Compound & Method & Calculated band-gap energy [eV] \\
\hline
pyrite-type zinc diselenide & LDA & 0.6 \\